tetragonal Cs₂CdPbBr₆ (P4/mmm) (-1.5% (100) biaxial strain) was studied in r2SCAN meta-GGA, where its E_strained − E_unstrained equals 3.529 meV atom⁻¹ and its average of the two in-plane principal stresses (tension taken as positive) equals -0.951 GPa.

InGaZnO4 (R3m) (-1% uniaxial strain along [11-20]) was studied in AM05, where its E_strained − E_unstrained equals 0.533 meV atom⁻¹ and its tension-positive uniaxial stress equals -1.438 GPa.

Within CHGNet 0.3.0 (machine-learned potential), tetragonal BaSrHfTiO₆ (P4/nmm) (-1.5% (001) biaxial strain) is found to have an E_strained − E_unstrained of 6.310 meV atom⁻¹ and an average of the two in-plane principal stresses (tension taken as positive) of -5.049 GPa.

orthorhombic ordered Sn₀.₅Si₀.₅O₂ (Cmmm) (+1% [100] uniaxial strain, lateral dimensions fixed) was studied in PBE+D3, where its E_strained − E_unstrained equals 1.569 meV atom⁻¹ and its tension-positive uniaxial stress equals 4.722 GPa.

rhombohedral LaY₂ScO₆ (R3) (-2% uniaxial deformation along [112̄0]) was studied in MACE-MPA-0 (machine-learned potential), where its E_strained − E_unstrained equals 3.030 meV atom⁻¹ and its tension-positive uniaxial stress equals -3.255 GPa.

HInO2 (Pmn21) (+3% uniaxial strain along [001], other dimensions held) was studied in PET-OMat-S (machine-learned potential), where its E_strained − E_unstrained equals 5.225 meV atom⁻¹ and its tension-positive uniaxial stress equals 5.136 GPa.

monoclinic ordered Sn₀.₁Si₀.₄Ge₀.₅ (Cm) (-2% uniaxial deformation along [001]) was studied in GFN1-xTB (tight binding), where its E_strained − E_unstrained equals 3.378 meV atom⁻¹ and its tension-positive uniaxial stress equals -2.255 GPa.

orthorhombic TiTaAl₂ (Amm2) (biaxially strained by +2% in the (010) plane, cell otherwise fixed) was studied in PET-MAD-S 1.6 (machine-learned potential), where its E_strained − E_unstrained equals 11.77 meV atom⁻¹ and its average of the two in-plane principal stresses (tension taken as positive) equals 5.541 GPa.

PtS (P42/mmc) (+3% biaxial strain in the (100) plane) was studied in MACE-MPA-0 (machine-learned potential), where its E_strained − E_unstrained equals 24.14 meV atom⁻¹ and its average of the two in-plane principal stresses (tension taken as positive) equals 6.529 GPa.

trigonal ordered Cd₀.₈₇₅Zn₀.₁₂₅Se (P3m1) (shear strain of +2.4% between the [112̄0] and [0001] directions) was studied in PET-OMat-S (machine-learned potential), where its E_strained − E_unstrained equals 0.744 meV atom⁻¹ and its τ equals 0.345 GPa.

tetragonal Hf₃NbO₈ (I4̄2m) (-1% uniaxial deformation along [001]) was studied in DFT (PBEsol), where its E_strained − E_unstrained equals 1.018 meV atom⁻¹ and its tension-positive uniaxial stress equals -3.287 GPa.

Within PET-OMat-S (machine-learned potential), hexagonal tantalum nitride (P6₃/mmc) (-4.5% (0001) biaxial strain) is found to have an E_strained − E_unstrained of 101.9 meV atom⁻¹ and an average of the two in-plane principal stresses (tension taken as positive) of -36.18 GPa.

Li2PdIn (F-43m) (+2% uniaxial strain along [111], other dimensions held) was studied in DFT (PBEsol) (remark: doubtful: it includes the strain energy of another functional's geometry), where its E_strained − E_unstrained equals 7.820 meV atom⁻¹.

tetragonal ordered Sn₀.₀₆₂₅Si₀.₄₃₇₅Ge₀.₅ (P4̄m2) (shear strain of +1.5% between the [001] and [100] directions) was studied in DFT (PBEsol), where its E_strained − E_unstrained equals 0.975 meV atom⁻¹ and its τ equals 0.936 GPa.

Within PBE+D3(BJ), trigonal HfSSe (P3m1) (shear strain of +1.5% between the [11̄00] and [112̄0] directions) is found to have an E_strained − E_unstrained of 0.860 meV atom⁻¹ and a τ of 0.802 GPa.

Within WC, a two-dimensional (2D) nanosheet of zirconium disulfide (uniaxially strained by +1.5% along a shortest lattice vector, transverse dimensions unchanged) is found to have an E_strained − E_unstrained of 1.703 meV atom⁻¹ and a uniaxial stress (tension positive) of 1.136 N/m.

monoclinic Sc₄InAlN₆ (C2/m) (+2% uniaxial deformation along [001]) was studied in r2SCAN meta-GGA, where its E_strained − E_unstrained equals 5.087 meV atom⁻¹ and its tension-positive uniaxial stress equals 7.219 GPa.

Within r2SCAN meta-GGA, monoclinic SnGeSi₄ (Cm) (+2.4% [100] uniaxial strain, lateral dimensions fixed) is found to have an E_strained − E_unstrained of 7.260 meV atom⁻¹ and a tension-positive uniaxial stress of 3.938 GPa.

PdNi (P-3m1) (-2% biaxial strain in the (0001) plane) was studied in MEAM (force field), where its E_strained − E_unstrained equals 13.37 meV atom⁻¹ and its average of the two in-plane principal stresses (tension taken as positive) equals -8.670 GPa.

Within PET-OMat-S (machine-learned potential), monoclinic HfSi₃O₈ (P2) (-1.5% (001) biaxial strain) is found to have an E_strained − E_unstrained of 6.702 meV atom⁻¹ and an average of the two in-plane principal stresses (tension taken as positive) of -8.170 GPa.

cubic MgCdGa₄O₈ (F4̄3m) (+1% (001) biaxial strain) was studied in DFT-LDA, where its E_strained − E_unstrained equals 1.163 meV atom⁻¹ and its average of the two in-plane principal stresses (tension taken as positive) equals 1.701 GPa.

Within GFN1-xTB (tight binding), monoclinic Ti₄CN₃ (C2/m) (+1.6% [100] uniaxial strain, lateral dimensions fixed) is found to have an E_strained − E_unstrained of 3.141 meV atom⁻¹ and a tension-positive uniaxial stress of 6.113 GPa.

Within GFN1-xTB (tight binding), rhombohedral CoNiSi₄ (R3̄m) (+1% (101̄0) biaxial strain) is found to have an E_strained − E_unstrained of 1.230 meV atom⁻¹ and an average of the two in-plane principal stresses (tension taken as positive) of 1.393 GPa.

hexagonal V₂SiN₂S₂ (P6̄m2) (-1.6% (0001) biaxial strain) was studied in DFT (PBEsol), where its E_strained − E_unstrained equals 9.968 meV atom⁻¹ and its average of the two in-plane principal stresses (tension taken as positive) equals -9.041 GPa.

Within DFT (PBE), Li2TiWO6 (R3) (-1.2% uniaxial strain along [0001]) is found to have an E_strained − E_unstrained of 1.004 meV atom⁻¹ and a tension-positive uniaxial stress of -2.338 GPa.

A two-dimensional (2D) nanosheet of PbSnS₂ (in-plane εxx = εyy = +1.5%) was studied in PET-MAD-S 1.6 (machine-learned potential), where its E_strained − E_unstrained equals 2.637 meV atom⁻¹ and its mean in-plane 2D stress (positive = tensile) equals 0.611 N/m.

Within PET-OMat-S (machine-learned potential), hexagonal antiperovskite NaBa₃N (-2% (101̄0) biaxial strain) is found to have an E_strained − E_unstrained of 2.918 meV atom⁻¹ and an average of the two in-plane principal stresses (tension taken as positive) of -0.588 GPa.

Within SevenNet-l3i5 (machine-learned potential), tetragonal Sr₂HfRuO₆ (P4/mmm) (+1.5% (110) biaxial strain) is found to have an E_strained − E_unstrained of 6.462 meV atom⁻¹ and an average of the two in-plane principal stresses (tension taken as positive) of 5.087 GPa.

Within rigid-ion Morse (force field), orthorhombic BaSrZr₂O₆ (Amm2) (+0.8% (100) biaxial strain) (remark: doubtful) is found to have an E_strained − E_unstrained of 2.480 meV atom⁻¹ and an average of the two in-plane principal stresses (tension taken as positive) of 3.301 GPa.

Within SevenNet-0 (machine-learned potential), trigonal Na₂AgI₃ (P3̄m1) (+1.6% (0001) biaxial strain) is found to have an E_strained − E_unstrained of 1.372 meV atom⁻¹ and an average of the two in-plane principal stresses (tension taken as positive) of 0.436 GPa.

Within LDA+U, monoclinic ordered Mg₀.₂₅Zn₀.₇₅O (Pm) (shear strain of +2.25% between the [001] and [100] directions) is found to have an E_strained − E_unstrained of 0.747 meV atom⁻¹ and a τ of 0.913 GPa.

Within SevenNet-l3i5 (machine-learned potential), cubic Nb₆CoCu (Pm3̄) (-1.6% uniaxial deformation along [001]) is found to have an E_strained − E_unstrained of 2.381 meV atom⁻¹ and a tension-positive uniaxial stress of -2.907 GPa.